## Ba₄BiSb₃O₁₀ (P1)
HISS results
calculated smallest direct gap: 3.207 eV

## AlSiP (P3m1)
LMBJ results
calculated smallest direct gap: 2.620 eV

## LaBrI₂ (Cmcm), under biaxial strain of +3% in the (010) plane
optB88-vdW results
calculated smallest direct gap: 2.564 eV

## Ga₃AlSb₄ (P4̄3m), at 2 gigapascals
r2SCAN results
calculated smallest direct gap: 0.875 eV

## Al₂SSe₂ (Cm), same cell size and shape as Ga₂SSe₂
PBEsol results
calculated smallest direct gap: 1.208 eV

## Sc₂InAlN₄ (R3m), under biaxial strain of +1.5% in the (0001) plane
HSE06 results
calculated smallest direct gap: 2.892 eV

## Rb₂SrCd₂O₄ (C2/m), same cell size and shape as Rb₂BaCd₂O₄
HSE06 results
calculated smallest direct gap: 2.573 eV

## CaCd₂ZnTe₄ (R3m)
HSE06 results
calculated smallest direct gap: 1.702 eV

## SrZrAs₂O₈ (C2/m)
WC results
calculated smallest direct gap: 3.317 eV

## Lu₃AgO₆ (P2/m)
HSE06 results
calculated smallest direct gap: 2.330 eV
directionally averaged hole effective mass (harmonic mean): 1.779 m_0

## PtSnS (Pca2₁)
HSE06 results
calculated smallest direct gap: 1.226 eV
directionally averaged hole effective mass (harmonic mean): 0.492 m_0

## BeHg₄Se₅ (I4̄), under biaxial strain of +1% in the (001) plane
r2SCAN results
remark: doubtful: the gap is so narrow that the bands may be crossed or inverted
calculated smallest direct gap: 0.104 eV